DFT results

crystal & symmetry & system & theory & remark & result & observed \\
\hline
AuIn3Sr2 & Cm & - & PBEsol & - & softest optical mode frequency at q = 0 (negative if unstable) 57.34 cm⁻¹ & - \\
CdCl6InRb (11-20) & P312 & 6.7 Å film & PBEsol & - & VBM depth below vacuum 7.48 eV & - \\
CuNi2 (001) & C2/c & 4.0 Å film & EAM (force field) & - & surface energy per unit area 1.63 J/m2 & - \\
AsGe2La6Te3 & P-1 & neutral missing Te atom (V_Te) (site 2 of 2), 36-atom cell, from the pure elements & TM & doubtful: it includes the strain energy of another functional's geometry & formation energy 4.24 eV & - \\
HgAsP & R3m & (11-20) surface, 7.0 Å film & HISS+SOC & - & electron affinity χ 4.78 eV & - \\
Ba2NbO6Ti & Fm-3m & neutral missing Nb atom (V_Nb), 40-atom cell, from the pure elements & PBEsol & - & formation energy 6.77 eV & - \\
Zr2MnIr2CuAl2 & P-4m2 & Ag substituting for Ir (site 1 of 2), 1 in 8 & HSE06 & - & substitution energy 2.76 eV & - \\
3R beta-CuCNS & R3m & Ru substituting for Cu, 1 in 8 & r2SCAN & - & M_tot per cell 3 μB & - \\
ordered In0.6Ga0.4P & C2 & - & PET-OMat-S+D3(BJ) (machine-learned potential) & - & volume per atom 23.2 Å3/atom & - \\
Bi5S4SbTe5 & Cm & 2D form, 1 layer & HSE06+D3(BJ) & - & electron affinity χ 4.57 eV & - \\
Rb2CuAuCl6 & I4/mmm & neutral Rb vacancy, 40-atom cell & r2SCAN & - & average outward displacement of the defect's nearest neighbors 0.075 Å; maximum host-atom displacement 0.101 Å & - \\
BiGeTe3 & P-31m & 2D form, 1 layer & HSE06+D3(BJ) & - & calculated Eg^dir 2.027 eV; mh* (harmonic average over directions) 0.630 m_0 & - \\
Cd2MgSeTe2 & C2 & S at the Se position (S_Se), 1 in 4 & PBEsol0 & - & calculated maximum gap around the Fermi energy 1.815 eV; calculated electronic gap between occupied and empty levels 1.815 eV & - \\
chalcopyrite silver gallium sulfide & - & Sb at the Ga position (Sb_Ga), 1 in 8 & HSE06 & - & calculated maximum gap around the Fermi energy 1.695 eV; calculated electronic gap between occupied and empty levels 1.695 eV & undoped AgGaS2 (chalcopyrite, I-42d): band gap 2.63 eV (direct) \\
Au6Bi3SbSn2 & Amm2 & - & r2SCAN & - & avg. distance from Bi to its 6 NNs 2.920 Å & - \\
MnB & Cmcm & C substituting for B, 12.5% C & PBEsol & - & density of states N(E) averaged over approximately EF ± 0.4 eV 0.634 states/eV per atom; DOS spin polarization near EF 17.07 %; M_tot per cell 13.04 μB; largest atomic spin magnetic moment 1.672 μB & - \\